DFT results

Formula & Symmetry & System & Theory & Result \\
\hline
NaFeAs2O7 & #5 & - & PBE+U & largest spin moment on one atom 4.350 μB \\
Eu2Ag5Al5 & #47 & - & PBE+U & largest spin moment on one atom 6.730 μB \\
Mn2V8CGe6 & #162 & - & PBE & largest spin moment on one atom 1.130 μB \\
Cr10BSi6 & #162 & - & PBE & largest spin moment on one atom 0.700 μB \\
LiV2O4 & #11 & uniaxial strain ∥ [001]: -4.5% & r²SCAN & largest spin moment on one atom 1.453 μB \\
GdSeS & #129 & sheared by +3.38% between the [100] and [001] axes & PBE & largest spin moment on one atom 6.729 μB; energy relative to the unstrained cell 2.820 meV/atom; shear stress 1.217 GPa \\
CdMnS2 & R-3m & - & PBEsol & largest spin moment on one atom 4.322 μB \\
V2Sn2S7Se & #156 & - & r²SCAN+D3(BJ)-ATM & largest spin moment on one atom 1.262 μB \\
Na2MnGeS4 & #121 & -2.4% biaxial strain parallel to (110) & LDA & largest spin moment on one atom 4.522 μB \\
Mn2Ni2Nb2O9 & #165 & - & r²SCAN & largest spin moment on one atom 4.440 μB \\
CsMnCl3 (cesium manganese chloride) & #160 & - & PBEsol & largest spin moment on one atom 4.252 μB \\
NiSiF6 (nickel hexafluorosilicate) & #123 & - & LDA+U & largest spin moment on one atom 1.805 μB \\